Simulation summary

the gas-phase dipolar dissociation e⁻ + WOCl$_{4}$(thf) → WOCl$_{4}$⁻ + THF⁺ + e⁻ (thf: tetrahydrofuran) was studied in r2SCAN-D4//ωB97X-D3(BJ) (remark: not checked against measurements), where its reaction threshold energy from thermochemistry at 0 K equals 6.39 eV.

the gas-phase dissociative electron attachment e⁻ + MnCp(CO)2(OH2) → Mn(CO)2(OH2) + Cp⁻ was studied in B2GP-PLYP-D3(BJ)//ωB97X-D3(BJ) (remark: not checked against measurements; the double hybrid and the other functionals disagree), where its reaction threshold energy from thermochemistry at 0 K equals 3.43 eV.

the gas-phase dissociative electron attachment e⁻ + Ta(NtBu)(NH2) → Ta(NH2)⁻ + NtBu was studied in CCSD(T)//ωB97X-D3(BJ) (remark: not checked against measurements; spin-contaminated), where its reaction threshold energy from thermochemistry at 0 K equals 5.82 eV.

Within ωB97M-V//ωB97X-D3(BJ), the gas-phase reaction e + Cr(CO)$_{4}$(PF$_{3}$) → CO⁺ + Cr(CO)$_{3}$(PF$_{3}$) + 2e (remark: not checked against measurements) is found to have a reaction threshold energy from thermochemistry at 0 K of 15.82 eV.

Within ωB97M-V//ωB97X-D3(BJ), the gas-phase dissociative ionization e⁻ + GeF(hmds) → GeF⁺ + hmds + 2 e⁻ (hmds: bis(trimethylsilyl)amido) (remark: not checked against measurements) is found to have a reaction threshold energy from thermochemistry at 0 K of 11.46 eV.

Within B2GP-PLYP-D3(BJ)//ωB97X-D3(BJ), the gas-phase dissociative electron attachment e⁻ + BCl2(iPr-amd) → BCl2 + iPr-amd⁻ (iPr-amd: N,N'-diisopropylacetamidinato) (remark: not checked against measurements) is found to have a reaction threshold energy from thermochemistry at 0 K of 3.49 eV.

Within r2SCAN-D4//ωB97X-D3(BJ), dissociative electron capture by gaseous Mn(SiH₃)(CO)₄ to form the Mn(CO)₄⁻ anion and neutral SiH₃ (remark: not checked against measurements) is found to have a reaction threshold energy from thermochemistry at 0 K of -0.07 eV.

Within B2GP-PLYP-D3(BJ)//ωB97X-D3(BJ), the gas-phase dissociative ionization e⁻ + TeCl(NHtBu) → TeCl + NHtBu⁺ (rearranged) + 2 e⁻ (remark: not checked against measurements) is found to have a reaction threshold energy from thermochemistry at 0 K of 7.21 eV.